Task: estimate the LDA result for NbTi2MoS8 (space group P-6m2).
Answer: density of states within about 0.4 eV of the Fermi level 0.421 states/eV per atom

Task: estimate the HSEsol result for In₃Sc₂Y₃N₈ (space group Pm, monoclinic).
Answer: theoretical band gap 2.25 eV

Q: What does LDA give for AgSbSSe (space group R3m)?
A: The lowest optical phonon at the zone centre (negative if imaginary) is 31.34 cm⁻¹.

Q: What does rVV10 give for Sr2BiTaO6 (space group Pmm2) (on the lattice of Ca2BiTaO6) (remark: doubtful)?
A: The hole mass (harmonic mean over directions) is 1.144 m_e.

Task: estimate the AM05 result for ordered TiTa₀.₅Nb₀.₅Ru₂ (space group Pmmm, orthorhombic).
Answer: volume 14.7 Å³/atom

Task: estimate the PBEsol result for ScAlN2 (space group R3m) (+0.75% biaxial strain in the (10-10) plane).
Answer: volume 12.4 Å³/atom

Q: What does PBE+D3 give for K₅PH₂ (space group P4/mmm, tetragonal)?
A: The theoretical smallest direct gap is 0.596 eV.

Q: What does LDA give for ordered Mg₀.₅Zn₀.₅O (space group P4̄m2, tetragonal) ((001) in-plane biaxial strain of -1%)?
A: The volume is 11.4 Å³/atom.

Q: What does PBE give for C1b NiMnSb?
A: The density is 7.578 g/cm³, the mean distance to the nearest neighbour is 2.559 Å, the lattice constant a is 5.909 Å and the mean distance from the Ni site to its 8 nearest neighbours is 2.559 Å.
Experimentally, it has a density of 7530 kg/m³, or 7.53 g/cm³ (C1_b half-Heusler) and a = 5.903 Å (bulk).

Task: estimate the PET-MAD-S 1.6 (machine-learned potential) result for Ni₃IrGeSi₃ (space group Pm, monoclinic) ((001) in-plane biaxial strain of -1.5%).
Answer: energy relative to the unstrained cell 5.038 meV/atom and mean in-plane stress, positive in tension -4.261 GPa

Task: estimate the LDA result for ThCd2 (space group P6/mmm).
Answer: lowest optical phonon at the zone centre (negative if imaginary) 70.12 cm⁻¹

Q: What does LDA give for L12 PtNi3 (space group Pm-3m)?
A: The density of states within about 0.2 eV of the Fermi level is 1.725 states/eV per atom, the mean Fermi velocity is 2.464 10⁵ m/s, the spin polarisation near the Fermi level is -55.07 % and the largest spin moment on one atom is 0.627 μB.